Computed values

Ta_W in WSi2(112) (tetragonal, Si-terminated, site depth 5.1 Å) | BEEF-vdW on rescaled rev-vdW-DF2 geometries (remark: the same calculation in rev-vdW-DF2 missed its lab check on pure metals) | substitution energy (Ta taken from solid Ta, W returned to solid W) -0.06 eV
one P atom filling a single Ir vacancy 0.6 Å beneath the Si-terminated (011) facet of IrSi, P relaxes to an off-site position, axes chosen so that b < a < c | rev-vdW-DF2 (remark: this method missed its lab check on pure metals) | substitution energy (P taken from gaseous PH3 minus 3/2 H2, Ir returned to solid Ir) 0.48 eV
I in place of one N atom 4.8 Å below the N-terminated ε-TaN(10-11) surface | BEEF-vdW on rescaled rev-vdW-DF2 geometries (remark: the same calculation in rev-vdW-DF2 missed its lab check on pure metals) | substitution energy (I taken from gaseous HI minus ½ H2, N returned to gaseous NH3 minus 3/2 H2) 10.51 eV
substitutional H at the Si site 2.5 Å below the Ni/Si-terminated NiSi(111) surface, axes b < a < c, H sits at the side of the vacancy, whose formation is included | r2SCAN+rVV10 on rescaled rev-vdW-DF2 geometries (remark: the same calculation in rev-vdW-DF2 missed its lab check on pure metals) | substitution energy (H taken from gaseous ½ H2, Si returned to solid Si) 1.84 eV | segregation energy (from the like site 4.9 Å deep, negative if this site is favored) 0.22 eV
one As-for-Al substitution 4.7 Å deep in θ-CuAl2(001) with Al termination | rev-vdW-DF2 (remark: this method missed its lab check on pure metals) | substitution energy (As taken from gaseous AsH3 minus 3/2 H2, Al returned to solid Al) -0.29 eV
one Al atom filling a single Co vacancy 0.7 Å beneath the Si-terminated (111) facet of CoSi2, aluminum relaxes away from the ideal site | rev-vdW-DF2 (remark: this method missed its lab check on pure metals; the thin clean slab is slightly more stable with its upper planes slid) | substitution energy (Al taken from solid Al, Co returned to ferromagnetic solid Co) 1.09 eV | segregation energy (from the like site 3.8 Å deep, negative if this site is favored) -1.32 eV
F-doped stepped Mo(321) (one dopant atom on the Mo site 4.0 Å below the surface), fluorine relaxes away from the ideal site | RPBE on rescaled rev-vdW-DF2 geometries (remark: the same calculation in rev-vdW-DF2 missed its lab check on pure metals) | substitution energy (F taken from gaseous HF minus ½ H2, Mo returned to solid Mo) 4.05 eV
Si-terminated NbSi2(10-12) slab with one Ta atom substituted for Si in its uppermost atomic plane | RPBE on rescaled rev-vdW-DF2 geometries (remark: the same calculation in rev-vdW-DF2 missed its lab check on pure metals) | substitution energy (Ta taken from solid Ta, Si returned to solid Si) 2.12 eV | segregation energy (from the like site 4.1 Å deep, negative if this site is favored) 0.35 eV
Ti atom occupying an Ru site in amorphous Ru70Ta30, mean across local environments, one per site | r²SCAN (remark: not checked against measurements; a learned potential made the glass) | substitution energy (against bulk Ti and bulk Ru) -0.65 eV
Ru in place of one Si atom 4.2 Å below the Ru/Si-terminated CsCl-type RuSi(110) surface | RPBE on rescaled rev-vdW-DF2 geometries (remark: the same calculation in rev-vdW-DF2 missed its lab check on pure metals) | substitution energy (Ru taken from solid Ru, Si returned to solid Si) 2.86 eV
one Ge atom replacing one Si atom 4.4 Å under the Si-terminated (112) face of MoSi2 in its tetragonal form | r2SCAN+rVV10 on rescaled rev-vdW-DF2 geometries (remark: the same calculation in rev-vdW-DF2 missed its lab check on pure metals) | substitution energy (Ge taken from solid Ge, Si returned to solid Si) 0.61 eV
Na on Ti's site in amorphous TiSi, mean over sites | r²SCAN (remark: not checked against measurements; a learned potential made the glass) | substitution energy (against bulk Na and bulk Ti) 2.29 eV